DFT results

Calculations on SrGe2 (space group Pnma) with DFT-HSE06 yield a calculated band gap of 0.73 eV.
With DFT-r2SCAN, we obtain for CoPdSi (cobalt palladium silicide) (space group #62) a calculated band gap of 0.00 eV.
With evGW0, we obtain for alpha-V2Zn2O7 (space group #15) a calculated band gap of 5.12 eV.
With DFT-r2SCAN, we obtain for HfTaGe (hafnium tantalum germanide) (space group #139) a calculated band gap of 0.00 eV.